{"formula": "GdPtPb", "sg": "P-62m, #189", "xc": "r²SCAN", "density [g/cm³]": 13.43, "energy above competing phases [meV/atom]": -24, "cohesive energy [eV/atom]": 5.11, "states at Fermi level [per eV per atom]": 0.36}
{"formula": "Pt3AgZn4", "sg": "I4/mmm, #139", "xc": "r²SCAN", "bulk modulus [GPa]": 176}